Calculated properties

| Compound | Case | Functional | Remark | log10 k_fwd (s⁻¹) at 200 °C | log10 k_fwd (s⁻¹) at 300 °C | log10 k_fwd (s⁻¹) at 400 °C | log10 of the site-normalized backward rate constant in s⁻¹ at unit coverages, 300 °C |
|---|---|---|---|---|---|---|---|
| dissociation of adsorbed CH₂C(O)CHC(CH₂)O into adsorbed CH₂C(O)CHC(CH)O and H on O-precovered Ru(0001) (3.9 O atoms per nm²) | in-plane cell area 1.02 nm² | harmonic transition-state theory on optB88-vdW//rev-vdW-DF2 | the same calculation in rev-vdW-DF2 missed its lab check on clean surfaces' barriers; the layer rearranges into a higher form than its reference, and a lower one may exist | -0.5 | 1.9 | 3.7 | 10.8 |
| the reaction CH2C(O)CHC(CH)O* → CH2C(O)CHC(C)O* + H* on Mo(111) | - | harmonic transition-state theory on RPBE//rev-vdW-DF2 | - | 8.3 | 9.1 | 9.7 | 3.4 |